Crystal & Case & Method & Remark & Result \\
\hline
the reaction NH2* → NH* + H* on Al-terminated θ-CuAl2(001) & - & RPBE//rev-vdW-DF2 & - & forward activation barrier from the adsorbed reactant 1.27 eV \\
acac ligand loss from Al(N(CH$_{3}$)$_{2}$)2(acac)* to give Al(N(CH$_{3}$)$_{2}$)2* and acac* on the Al/Sc termination of Al$_{3}$Sc(111) & acac: acetylacetonate & RPBE//rev-vdW-DF2 & DFT didn't follow the whole path; the reactant is unbound in this method, so this means little & forward activation barrier from the adsorbed reactant 0.66 eV \\
the reaction CH2NH* → CH2* + NH* on Ni/Si-terminated NiSi(111) & - & RPBE//rev-vdW-DF2 & - & forward activation barrier from the adsorbed reactant 1.14 eV; transition-state energy relative to the gas-phase reactant -0.56 eV \\
Ta(CH$_{3}$)$_{3}$* → Ta(CH$_{3}$)$_{2}$* + CH$_{3}$* on Al-terminated Al$_{3}$Ta(110) & - & optB88-vdW//rev-vdW-DF2 & the same calculation in rev-vdW-DF2 missed its lab check; the saddle has no imaginary mode on a rigid slab & forward activation barrier from the adsorbed reactant 0.59 eV \\
reaction Mo((CH3)3CN)2(N(CH3)2)* → Mo((CH3)3CN)(N(CH3)2)* + (CH3)3CN* on Si-terminated tetragonal MoSi2(112) & - & rev-vdW-DF2 & this method missed its lab check; a lower path, on which other bonds change too, may exist & forward activation barrier from the adsorbed reactant 1.11 eV \\
elementary step SiCl$_{2}$I* → SiCl$_{2}$* + I* on the Si-terminated (011) surface of IrSi (axes b < a < c) & - & r2SCAN+rVV10//rev-vdW-DF2 & the same calculation in rev-vdW-DF2 missed its lab check & forward activation barrier from the adsorbed reactant 0.16 eV \\
reaction Pt(CH3)3(Cp)* → Pt(CH2)(CH3)2(Cp)* + H* on Si-terminated PtSi(011) (axes b < a < c) & - & r2SCAN+rVV10//rev-vdW-DF2 & the same calculation in rev-vdW-DF2 missed its lab check & forward activation barrier from the adsorbed reactant 1.15 eV; transition-state energy relative to the gas-phase reactant 0.09 eV \\
SiHN(CH$_{3}$)$_{2}$* → SiN(CH$_{3}$)$_{2}$* + H* on the Si-terminated tetragonal WSi$_{2}$(112) surface & - & rev-vdW-DF2 & this method missed its lab check; the surface itself rearranges; the barrier may be too low, as DFT didn't follow the whole path & forward activation barrier from the adsorbed reactant 0.94 eV \\
CH$_{3}$CHC(ads) → CH$_{2}$CHC(ads) + H(ads) on TiN(100) with mixed N/Ti termination & - & r2SCAN+rVV10//rev-vdW-DF2 & the same calculation in rev-vdW-DF2 missed its lab check & forward activation barrier from the adsorbed reactant 1.18 eV \\
MoO$_{2}$F(ads) → MoO$_{2}$(ads) + F(ads) on Mo(110) at an O precoverage of 10.7 nm⁻² & in-plane cell area 1.12 nm² & optB88-vdW//rev-vdW-DF2 & the same calculation in rev-vdW-DF2 missed its lab check on clean surfaces' barriers; the layer rearranges into a higher form than its reference, and a lower one may exist; the layer has a lower arrangement that the search missed; the barrier may be too high, as the path starts above the reactants' lowest state; the surface itself rearranges & forward activation barrier from the adsorbed reactant 2.11 eV; reverse reaction barrier with respect to separately adsorbed products 1.02 eV \\
reaction MoH2(cyclo[CCHCHCHCH])(Cp)* → MoH2(Cp)* + cyclo[CCHCHCHCH]* on Si-terminated Mo3Si(110) & - & rev-vdW-DF2 & this method missed its lab check & forward activation barrier from the adsorbed reactant 0.80 eV \\
the reaction CH3CC* → CH3C* + C* on Al-terminated γ-TiAl(110) & - & RPBE//rev-vdW-DF2 & - & forward activation barrier from the adsorbed reactant 1.30 eV \\